Computed values

formula  space group  functional  ε1 at 633 nm  imaginary part of the dielectric constant at a wavelength of 633 nm
TiNiZn2  I4/mmm  r2SCAN  2.2  20
MgHfCu2  Fm-3m  r2SCAN  -3.4  7.8
ordered Sc2Mg0.5Zn0.5Rh  R-3m  r2SCAN  1.6  8.9
Zr3SnN  Cmcm  r2SCAN  1.1  16
Sc2Zn16Ga  R3m  r2SCAN  3.0  30
Ca2AgZn4Ge3  P-4m2  r2SCAN  5.6  17
In9Sn2Bi  P4/mmm  r2SCAN  -33  23
AgZn2  Cmcm  r2SCAN  -7.9  12
La4OsPtBr2  P2/m  r²SCAN+rVV10  4.9  8.4
Y2IrPtGa4  Amm2  r2SCAN  0.54  22
Sr3Pt2Sn4  C2/m  r2SCAN  0.89  13
PrPdAl  P-62m  r2SCAN  -0.78  18
Mg3Cu4Ga2  C2/m  r2SCAN  -19  14
La4MgCo  F-43m  r2SCAN  -12  25
SrLaAgAu  Amm2  r2SCAN  -5.8  8.0
La3Ir2PdSn3  P-62m  r2SCAN  5.3  19
BaMg6In2  P4/mmm  r2SCAN  -16  20
SrRhSb  Pnma  r2SCAN  -0.31  6.9
Ca2Rh2In3  C2/m  r2SCAN  -2.0  16
NiAgSn2  P-3m1  r2SCAN  -5.6  18
Zr2ZnAs  Amm2  r2SCAN  2.5  16
Pd3B  P6_322  r2SCAN  -7.0  17
Fe3Si  I4/mmm  r2SCAN  -10  27
Ca3LaTl4  R-3m  r2SCAN  -9.1  14